Simulation summary

Q: What does r2SCAN+rVV10 give for rutile TiO2 with 1 Pb for Ti and 2 interstitial H in 16 formula units (lowest arrangement found, stress-free, space group P1) (remark: not checked against measurements; the rutile cell can't hold a distortion that may lower it)?
A: The effective coordination number of Pb is 6, the largest deviation of Pb from its ideal lattice site is 0.18 angstrom, the largest deviation of O from its ideal lattice site is 0.52 angstrom, the average distance from H to its bonded neighbors is 0.981 angstrom, the minimum bond length around H is 0.978 angstrom and the effective coordination number of H is 1.